Calculated properties

Crystal, System, Theory, Remark, Result
"thermal ALD of Mo on Mo(110) from MoCl5, then H2O", "doses: 10 Pa for 2 s then 100 Pa for 10 s, with 5 s purges", a mean-field microkinetic model on optB88-vdW//rev-vdW-DF2 (worse than guessing on published processes), "this model missed its lab check; saturation is unsure, as dense layers rebuild the surface; no growth of Mo, with solid MoO2 favoured; that may be false, as this functional puts deposition too far uphill", net Mo growth per cycle (200 °C) 0.00 atoms/nm²
thermal (non-plasma) ALD of MoSi2 on Si-terminated tetragonal MoSi2(112) using Mo(N(CH3)2)4 and then SiH3N(CH3)2, "doses: 10 Pa for 2 s then 100 Pa for 10 s, with 5 s purges", a mean-field microkinetic model on optB88-vdW//rev-vdW-DF2 (worse than guessing on published processes), "this model missed its lab check; growth from the precursor alone may be false; the model has no sink for the precursor's carbon, so any that stays limits growth; saturation is unsure, as dense layers rebuild the surface; unlimited, CVD-like growth from an endless supply of gas, with solid Si3N4 favoured", net Mo growth per cycle (200 °C) 2.6 atoms/nm²; net Si growth per cycle (200 °C) 5.3 atoms/nm²